P at the Σ5 (210)[001] symmetric tilt grain boundary in fcc Ir (substituting for Ir 1.2 Å from the boundary plane, one solute atom per 0.83 nm²) was studied in r2SCAN (remark: this method missed its lab check), where its segregation energy from a substitutional site in bulk Ir (negative if bound) equals -2.19 eV.